Computed values

r2SCAN predicts that La3IrPd (space group P-1) has a partial DOS of La 5d states at E_F per eV and La atom of 1.02, a partial DOS of La 4f states at E_F per eV and La atom of 0.085, a partial DOS of Ir 5d states at E_F per eV and Ir atom of 0.20 and a partial DOS of Pd 4d states at E_F per eV and Pd atom of 0.12. r2SCAN gives Sc3Co2NiSn3 (space group P-62m) a partial DOS of Sc 3d states at E_F per eV and Sc atom of 0.50, a partial DOS of Co 3d states at E_F per eV and Co atom of 0.59, a partial DOS of Ni 3d states at E_F per eV and Ni atom of 0.17, a partial DOS of Sn 5s states at E_F per eV and Sn atom of 0.009 and a partial DOS of Sn 5p states at E_F per eV and Sn atom of 0.20.